Task: estimate the rev-vdW-DF2 result for PH₃ on Al-terminated Ni₂Al₃(101̄1).
Answer: d(P_ads–Al_surf), shortest 2.49 angstrom and length of the longest P-H bond within the adsorbed species 1.43 angstrom

Task: estimate the transition-state theory on RPBE result for a single In adatom at a close-packed step of fcc Co(100) (remark: the same calculation in r2SCAN+rVV10 missed its lab check on barriers; only a scale, as the barrier is under 3 kT).
Answer: Γ_edge per path for hops along the step foot at 250 °C 7.4e+10 s⁻¹ and Γ_edge per path for hops along the step foot at 400 °C 1.4e+11 s⁻¹

Task: estimate the r2SCAN+rVV10 result for the ligand transfer F* + AlCl(CH3)2 → Cl* + AlF(CH3)2, which hands Cl to a top La atom (originally bonded to 9 F; already with 1 Cl in place of as many F) on LaF₃ (0001) surface (cell area 1.33 nm²) (remark: other bonds change too; the ligand ends on another atom).
Answer: reaction ZPE change, ΔZPE_rxn (separated products minus separated reactants) 0.01 eV

Q: What does r2SCAN+rVV10 give for 4H-SiC(000-1), with one H on each top C atom, after adsorbing 6.1 HF per nm² (0.98 nm² cell) (remark: a rebuilt layer, which a real surface needn't reach; from a provisional projection; on the hexagonally stacked one of this polytype's two terraces)?
A: The F-Si ICOHP (avg.), added F attached to 1 Si is -8.99 eV and the mean F-Si bond order (ICOBI) for added F bonded to 1 Si is 0.68.